Simulation summary

HfRuC (P-62m, no. 189) was studied in PBE, where its ΔEf equals -0.31 eV/atom.

ZrSnS4 (P-4m2, no. 115) was studied in SevenNet-l3i5 (machine-learned potential), where its ΔEf equals -0.73 eV/atom.

MgZnO2 (Cm, no. 8) was studied in PBE (remark: doubtful: it includes the strain energy of another functional's geometry), where its ΔEf equals -2.02 eV/atom.

Within PBE, Au2Cu2InBi (I4mm, no. 107) is found to have a ΔEf of -0.01 eV/atom.

CdSnBr6 (R3, no. 146) was studied in r2SCAN+rVV10 (remark: doubtful: it includes the strain energy of another functional's geometry), where its ΔEf equals -1.08 eV/atom.

Within SevenNet-0 (machine-learned potential), CdZnSnO4 (Pmma, no. 51) is found to have a ΔEf of -1.45 eV/atom.

La3Sn2N3O4 (Immm) was studied in PBE, where its ΔEf equals -1.63 eV/atom.

Within PBE, CsCl-type LiAu (Pm-3m) is found to have a ΔEf of -0.55 eV/atom.